Compound  Space group  Case  Theory  Remark  Result
CsCuF4  I4/mcm, No. 140  electrons as charge carriers  r2SCAN+SOC  The electrons are so heavy that they may hop rather than move in bands, which the calculation assumes  thermopower at 900 K for a doping level of 1e+18 cm⁻³ -829 μV/K; thermopower at 900 K for a doping level of 1e+19 cm⁻³ -630 μV/K; thermopower at 900 K for a doping level of 1e+20 cm⁻³ -432 μV/K; thermopower at 900 K for a doping level of 1e+21 cm⁻³ -229 μV/K
Li4(OH)3Cl  P21/m, No. 11  valence-band holes  HSE06+SOC  The holes are so heavy that they may hop rather than move in bands, which the calculation assumes  thermopower at 900 K for a doping level of 1e+18 cm⁻³ 884 μV/K; thermopower at 900 K for a doping level of 1e+19 cm⁻³ 686 μV/K; thermopower at 900 K for a doping level of 1e+20 cm⁻³ 488 μV/K; thermopower at 900 K for a doping level of 1e+21 cm⁻³ 290 μV/K
Ag2HgGeSeS3  Cm, No. 8  electrons as charge carriers  HSE06+SOC  -  thermopower at 900 K for a doping level of 1e+18 cm⁻³ -394 μV/K; thermopower at 900 K for a doping level of 1e+19 cm⁻³ -209 μV/K; thermopower at 900 K for a doping level of 1e+20 cm⁻³ -79 μV/K
C10H18O4Pb  P-1, No. 2  electrons as charge carriers  r2SCAN+SOC  The electrons are so heavy that they may hop rather than move in bands, which the calculation assumes  thermopower at 900 K for a doping level of 1e+18 cm⁻³ -726 μV/K; thermopower at 900 K for a doping level of 1e+19 cm⁻³ -528 μV/K; thermopower at 900 K for a doping level of 1e+20 cm⁻³ -329 μV/K; thermopower at 900 K for a doping level of 1e+21 cm⁻³ -127 μV/K
Mg4Te3S  Pmn21, No. 31  electrons as charge carriers  HSE06+SOC  -  thermopower at 900 K for a doping level of 1e+18 cm⁻³ -444 μV/K; thermopower at 900 K for a doping level of 1e+19 cm⁻³ -252 μV/K; thermopower at 900 K for a doping level of 1e+20 cm⁻³ -108 μV/K
Mg2HfTiN4  P2/m  holes  r2SCAN+SOC  The undoped crystal's own electrons and holes change the coefficient by 10 μV/K or more up to 10¹⁸ per cm³ at 900 K, and the second set's often at heavier doping and lower temperature too. Those values hang on the gap, and on giving electrons and holes the same relaxation time. r2SCAN usually makes a gap too narrow. HSE06 gives these bands a gap of 1.54 eV  thermopower at 900 K for a doping level of 1e+18 cm⁻³ 376 μV/K; thermopower at 900 K for a doping level of 1e+19 cm⁻³ 508 μV/K; thermopower at 900 K for a doping level of 1e+20 cm⁻³ 323 μV/K; thermopower at 900 K for a doping level of 1e+21 cm⁻³ 160 μV/K
chalcopyrite copper aluminium disulphide  I-42d, No. 122  electrons as charge carriers  r2SCAN+SOC  -  thermopower at 900 K for a doping level of 1e+18 cm⁻³ -630 μV/K; thermopower at 900 K for a doping level of 1e+19 cm⁻³ -434 μV/K; thermopower at 900 K for a doping level of 1e+20 cm⁻³ -248 μV/K; thermopower at 900 K for a doping level of 1e+21 cm⁻³ -100 μV/K
BaGeB2Se6  P1, No. 1  valence-band holes  r2SCAN+SOC  -  thermopower at 900 K for a doping level of 1e+18 cm⁻³ 754 μV/K; thermopower at 900 K for a doping level of 1e+19 cm⁻³ 556 μV/K; thermopower at 900 K for a doping level of 1e+20 cm⁻³ 359 μV/K; thermopower at 900 K for a doping level of 1e+21 cm⁻³ 166 μV/K
Rb2UO2Cl4·2H2O  P-1, No. 2  valence-band holes  r2SCAN+SOC  The holes are so heavy that they may hop rather than move in bands, which the calculation assumes  thermopower at 900 K for a doping level of 1e+18 cm⁻³ 760 μV/K; thermopower at 900 K for a doping level of 1e+19 cm⁻³ 561 μV/K; thermopower at 900 K for a doping level of 1e+20 cm⁻³ 362 μV/K; thermopower at 900 K for a doping level of 1e+21 cm⁻³ 160 μV/K
Cu2ZnSnSe4  I-42m  holes  r2SCAN+SOC  The undoped crystal's own electrons and holes change the coefficient by 10 μV/K or more up to 10¹⁹ per cm³ at 300 K, up to 10²⁰ at 600 K and up to 10²⁰ at 900 K, and the second set's often at heavier doping and lower temperature too. Those values, of which some even have their sign reversed, hang on the gap, and on giving electrons and holes the same relaxation time. r2SCAN usually makes a gap too narrow. HSE06 gives these bands a gap of 0.57 eV  thermopower at 900 K for a doping level of 1e+18 cm⁻³ -55 μV/K; thermopower at 900 K for a doping level of 1e+19 cm⁻³ -32 μV/K; thermopower at 900 K for a doping level of 1e+20 cm⁻³ 164 μV/K; thermopower at 900 K for a doping level of 1e+21 cm⁻³ 151 μV/K
Ba2Zn3As2O2  I4/mmm, No. 139  electrons as charge carriers  r2SCAN+SOC  The undoped crystal's own electrons and holes change the coefficient by 10 μV/K or more up to 10¹⁸ per cm³ at 600 K and up to 10¹⁹ at 900 K, and the second set's often at heavier doping and lower temperature too. Those values hang on the gap, and on giving electrons and holes the same relaxation time. r2SCAN usually makes a gap too narrow. HSE06 gives these bands a gap of 0.96 eV  thermopower at 900 K for a doping level of 1e+18 cm⁻³ -263 μV/K; thermopower at 900 K for a doping level of 1e+19 cm⁻³ -313 μV/K; thermopower at 900 K for a doping level of 1e+20 cm⁻³ -143 μV/K
CdGa2SnAs4  I-42m  holes  r2SCAN+SOC  The undoped crystal's own electrons and holes change the coefficient by 10 μV/K or more up to 10¹⁹ per cm³ at 600 K and up to 10¹⁹ at 900 K, and the second set's often at heavier doping and lower temperature too. Those values, of which some even have their sign reversed, hang on the gap, and on giving electrons and holes the same relaxation time. r2SCAN usually makes a gap too narrow. HSE06 gives these bands a gap of 0.57 eV  thermopower at 900 K for a doping level of 1e+18 cm⁻³ -78 μV/K; thermopower at 900 K for a doping level of 1e+19 cm⁻³ 234 μV/K; thermopower at 900 K for a doping level of 1e+20 cm⁻³ 248 μV/K; thermopower at 900 K for a doping level of 1e+21 cm⁻³ 111 μV/K